At the DD-r2SCAN level, B_Si-Cuᵢ in alpha-quartz SiO₂ (μ_tot(q = +1) = 1 μB, μ_tot(q = 0) = 0 μB) shows a transition level above valence band (+1/0) of 4.81 eV and a transition level below conduction band (+1/0) of 5.77 eV.

At the DFT (r2SCAN) level, As_Si-Cᵢ in 4H-SiC (global-minimum configuration found for each charge state) (remark: the spin is unsure; the pair may not be bound; its two charges lie on unlike sites or axes; not checked against measurements) shows a transition level above valence band (+1/0) of 1.39 eV, a pressure coefficient of the transition level's height above the valence band (+1/0) of -9 meV/GPa and a pressure coefficient of the transition level's depth below the conduction band (+1/0) of 11 meV/GPa.

According to hybrid DFT (HSE06), a Cu_Mg center in periclase (MgO) (μ_tot(q = 0) = 1 μB, μ_tot(q = -1) = 0 μB) has a transition level above valence band (0/-1) of 3.80 eV and a transition level below conduction band (0/-1) of 2.74 eV.

At the DD-r2SCAN level, S_N-V_Al in wurtzite AlN (P6₃mc) (spin state with total moment 2 μB for defect charge 0 and 1 μB for defect charge -1, metastable form of the defect at charge -1) shows a transition level above valence band (0/-1) of 2.62 eV and a transition level below conduction band (0/-1) of 4.02 eV.

According to r2SCAN+rVV10 with HSE06 band edges + a polaron self-interaction correction, an Ag_Mg center in ordered Mg₀.₇₅Cd₀.₂₅Te (P4̄3m) (atomically ordered alloy) (remark: spin-orbit coupling matters here, and is left out; less sure for a partly filled d or f shell; may be too deep; the host's gap may be too narrow; this method missed its lab check) has a transition level above valence band (0/-1) of 0.88 eV and a transition level below conduction band (0/-1) of 1.88 eV.

At the DFT (r2SCAN) level, a Hᵢ center in cubic Sc₂O₃ (μ_tot(q = 0) = 1 μB, μ_tot(q = -1) = 0 μB) (remark: one charge is never the lowest (negative U); this method missed its lab check) shows a transition level above valence band (0/-1) of 1.52 eV and a transition level below conduction band (0/-1) of 2.91 eV.

According to DFT (r2SCAN), Al_Zr-Ta_Hf in ordered Hf₀.₅Zr₀.₅O₂ (Pc) (atomically ordered alloy, global-minimum geometry for each charge state q) (remark: its two charges lie on unlike sites or axes; not checked against measurements) has a transition level above valence band (0/-1) of 4.18 eV, a pressure coefficient of the transition level's height above the valence band (0/-1) of 6 meV/GPa and a pressure coefficient of the transition level's depth below the conduction band (0/-1) of 7 meV/GPa.

According to r2SCAN with HSE06 band edges, a Niᵢ center in ceria (CeO₂) (remark: a lower state may be missing; less sure for a partly filled d or f shell; r2SCAN misplaces the host's 4f levels; the host's gap may be too narrow) has a transition level above valence band (+3/+2) of 0.87 eV, a transition level below conduction band (+3/+2) of 2.76 eV, a transition level above valence band (+2/+1) of 2.14 eV and a transition level below conduction band (+2/+1) of 1.49 eV.

According to r2SCAN with HSE06 band edges, an In_Nb center in ferroelectric NbLiO₃ (R3c) (remark: the host's gap is unsure; the carriers probably lie mostly on the host's atoms) has a transition level above valence band (0/-2) of 1.39 eV and a transition level below conduction band (0/-2) of 3.64 eV.

According to DFT (r2SCAN), F_O-S_O in baddeleyite-type HfO₂ (global-minimum configuration found for each charge state) (remark: its two charges lie on unlike sites or axes; not checked against measurements) has a transition level above valence band (+1/-1) of 4.54 eV, a pressure coefficient of the transition level's height above the valence band (+1/-1) of 39 meV/GPa and a pressure coefficient of the transition level's depth below the conduction band (+1/-1) of -34 meV/GPa.